DFT results

r2SCAN+U predicts that F6Ga2Mn(11-1) (C2/c) (F (out of GaF4) termination above Ga, GaF3 (out of GaF4) and F, from the bulk band edges) has a valence band maximum below the vacuum level of 7.35 eV.

r2SCAN predicts that Al3As4Ga(110) (P-43m) (Al2As2 termination above GaAlAs2, from the bulk band edges) has a valence band maximum below the vacuum level of 5.47 eV.

HSE06 gives GeIn4Sb2Te(001) (I-42m) (a half layer of In termination above 2 Sb, from the bulk band edges) a valence band maximum below the vacuum level of 4.63 eV.

HSE06 gives the (001) surface of Ba3Er2Cu2PtO10 (C2/m) (ending in half a plane of O over BaO, from the bulk band edges) (remark: 4f levels left out) a valence band maximum below the vacuum level of 6.08 eV.